Calculated properties

1. TiNi₂Ga (P4/mmm), neutral gallium antisite on the nickel site, 32-atom cell: HSE12s density of states within about 0.4 eV of the Fermi level 0.381 states/eV per atom
2. Sc6AgTe2 (P-62m), (10-10) surface, 6.7 Å film: PET-OMat-S (machine-learned potential) surface energy 0.8 J/m²
3. Ti₂N₂O(0 1 0) surface (Cmc2₁), 6.0 Å film: HSE06 calculated smallest direct gap 3.384 eV
4. ZrNbMoN₃ (P3̄m1), neutral molybdenum antisite on the niobium site, 48-atom cell: SG4 density of states within about 0.4 eV of the Fermi level 0.408 states/eV per atom
5. YScPd₄Sn₂(112̄0) surface (R3̄m), 4.6 Å film: r²SCAN+SOC (remark: doubtful) density of states within about 0.2 eV of the Fermi level 0.444 states/eV per atom
6. RuPdZnGa (F-43m), (110) surface, 8.5 Å film: PBEsol surface energy 1.8 J/m²
7. Zr₃GeO₈ (I4̄2m), germanium-site lead, 1 in 4: v2-sregTM calculated widest gap near the Fermi level 3.262 eV, calculated gap between filled and empty levels 3.262 eV
8. FrSeO₂F(0 1 0) surface (P2₁/m), 16.5 Å film: r²SCAN+D3(BJ)-ATM calculated band gap 3.9 eV
9. Mg₂MnI₃Br₃ (P1): rVV10 bulk modulus 20 GPa
10. YMnGeO₅ (P1̄), germanium-site antimony, 1 in 4: HSE06 lattice constant a 5.512 Å, lattice constant b 5.750 Å, lattice constant c 7.021 Å, mean distance from the doped site to its 4 nearest neighbours 1.927 Å, change in volume per atom 2.775 %
11. Ga₂PSb (P1), gallium-site aluminum (site 4 of 6), 1 in 12: r2SCAN lattice constant a 4.095 Å, lattice constant b 7.111 Å, lattice constant c 10.80 Å, mean distance from the doped site to its 4 nearest neighbours 2.515 Å, change in volume per atom 0.153 %
12. Pd₇AgSe₂ (I4/mmm): r2SCAN lattice constant a 4.025 Å, lattice constant c 20.64 Å
13. Cd₃HgS₄ (P4̄3m), mercury-site zinc, 1 in 4: DD-r²SCANH calculated widest gap near the Fermi level 1.857 eV, calculated gap between filled and empty levels 1.857 eV
14. CoAl₅(101̄0) surface (P3̄m1), 4.9 Å film: r2SCAN mean distance to the nearest neighbour 2.522 Å, distance between the film's outermost nuclei 4.461 Å, shortest distance between two atoms 2.370 Å
15. Ga₂TaNbO₈ (P2): MACE-MPA-0 (machine-learned potential) volume 11 Å³ per atom
16. KLiCu₂Br₄(0 0 1) surface (I222), 8.3 Å film: HSE12s calculated smallest direct gap 4.088 eV
17. L10 TaIr: r2SCAN lattice constant a 2.869 Å, lattice constant c 3.848 Å, density 19.57 g/cm³, mean distance to the nearest neighbour 2.796 Å, shortest distance between two atoms 2.796 Å
18. Fe₄IrAl₅(1 1 0) surface (P4/mmm), 6.1 Å film: PBEsol magnetic moment 0.6 μB per atom
19. TiVMoCo (F-43m), (110) surface, 4.2 Å film: HISS calculated band gap 0.0 eV
20. Pd₅Ni(1 0 1) surface (P4/mmm), 7.9 Å film: HISS (remark: doubtful) work function 4.5 eV
21. Sr₃CaAl₈ (P3m1): LDA density of states within about 0.4 eV of the Fermi level 0.503 states/eV per atom
22. La₂PdO₂(1 0 0) surface (I4/mmm), 3.9 Å film: AM05 (remark: doubtful: it includes the strain energy of another functional's geometry) surface energy 0.8 J/m²
23. Rh₃Ga (Pm3̄m): OFR2 density of states within about 0.2 eV of the Fermi level 1.123 states/eV per atom, mean Fermi velocity 2.961 10⁵ m/s
24. Ti₆C₃O₂(1 1 0) surface (C2/m), 4.3 Å film: HSE06 calculated band gap 0.0 eV
25. CuSbSe (P2₁3): PBEsol+DMFT largest lasting moment of a d shell in the paramagnet 0.007 μB, largest instantaneous moment of a d shell 0.418 μB
26. Li₈N₂Te (I4₁md), nitrogen-site phosphorus, 1 in 8: r²SCAN+rVV10 substitution energy -0.3 eV
27. InSnSb (R3m): LDA (remark: doubtful: it includes the strain energy of another functional's geometry) formation energy 0.0 eV per atom
28. CrCo₃ (Pm3̄m): PBEsol (remark: doubtful) density 9.305 g/cm³
29. TiAl₃ (I4/mmm), aluminum-site iron (site 2 of 5), 8.33% Fe: TM density of states within about 0.4 eV of the Fermi level 0.486 states/eV per atom, spin polarisation near the Fermi level -4.07 %, net spin moment of the cell 1.836 μB, largest spin moment on one atom 2.090 μB
30. Pd₂AuIn (P4/mmm), neutral hydrogen at an interstitial site, 32-atom cell: r2SCAN density of states within about 0.4 eV of the Fermi level 0.200 states/eV per atom
31. ZrSe2Br2 (P-1), neutral Br interstitial, 30-atom cell: TASK net spin moment of the cell 1 μB, largest spin moment on one atom 0.261 μB
32. Zr₂Pt₂Se₇Te (P3m1), zirconium-site scandium (site 1 of 2), 1 in 6: LDA density of states within about 0.4 eV of the Fermi level 0.189 states/eV per atom